Simulation summary

ZnAlSbTe in R3m by G0W0 from HSE06 → smallest vertical gap relative to the band gap E_g, both from HSE06-based G₀W₀ 0.00 eV
MgGa2GeN4 in I-42m by G0W0 from HSE06 → smallest vertical gap relative to the band gap E_g, both from HSE06-based G₀W₀ 0.00 eV